| formula | symmetry | theory | atomic volume [Å³/atom] |
|---|---|---|---|
| Rb5CuSb2 | R-3m | DFT (PBEsol) | 39 |